{"compound": "Sc2Fe3Al", "space_group": "P63/mmc", "system": "Ta replacing Sc (Ta_Sc), 1 in 12", "method": "r2SCAN", "lattice parameter a [angstrom]": 5.055, "unit-cell edge length c [angstrom]": 8.195, "average of the 16 shortest interatomic distances from the doping site [angstrom]": 2.956, "ΔV/V (per-atom volumes) [%]": -1.254}
{"compound": "Cd7ZnSe5Te3", "space_group": "Pm", "system": "Cl replacing Se (Cl_Se) (site 2 of 5), 1 in 10", "method": "r2SCAN", "lattice parameter a [angstrom]": 7.653, "b-axis length [angstrom]": 4.436, "unit-cell edge length c [angstrom]": 14.45, "average of the 4 shortest interatomic distances from the doping site [angstrom]": 2.817, "ΔV/V (per-atom volumes) [%]": 1.146}
{"compound": "Pd2AgCuIn", "space_group": "R3m", "system": "Bi replacing Ag (Bi_Ag), 1 in 7", "method": "r2SCAN", "lattice parameter a [angstrom]": 2.966, "unit-cell edge length c [angstrom]": 32.55, "average of the 12 shortest interatomic distances from the doping site [angstrom]": 2.975, "ΔV/V (per-atom volumes) [%]": 2.389}
{"compound": "Ca2PdZn7", "space_group": "C222", "method": "r2SCAN", "lattice parameter a [angstrom]": 5.794, "b-axis length [angstrom]": 5.822, "unit-cell edge length c [angstrom]": 10.91}
{"compound": "Mn3Fe2Pd2Ni3", "space_group": "P4mm", "system": "Zn substituting for Mn (site 2 of 3), 8.33% Zn", "method": "PBEsol", "lattice parameter a [angstrom]": 2.701, "unit-cell edge length c [angstrom]": 16.92, "average of the 12 shortest interatomic distances from the doping site [angstrom]": 2.561, "ΔV/V (per-atom volumes) [%]": -0.092}
{"compound": "La2CdZnAs2O2", "space_group": "P-4m2", "system": "P substituting for O (site 1 of 2), 1 in 16", "method": "r2SCAN", "lattice parameter a [angstrom]": 4.191, "unit-cell edge length c [angstrom]": 9.292, "average of the 4 shortest interatomic distances from the doping site [angstrom]": 2.654, "ΔV/V (per-atom volumes) [%]": 2.144}
{"compound": "Cu2ZrSTe2", "space_group": "P-1", "method": "r2SCAN", "lattice parameter a [angstrom]": 4.015, "b-axis length [angstrom]": 7.251, "unit-cell edge length c [angstrom]": 10.03}
{"compound": "Zr4GeC2S", "space_group": "P-6m2", "method": "r2SCAN", "lattice parameter a [angstrom]": 3.387, "unit-cell edge length c [angstrom]": 12.93, "D_calc [g/cm^3]": 6.383, "average nearest-neighbor distance [angstrom]": 2.437, "shortest interatomic contact [angstrom]": 2.321}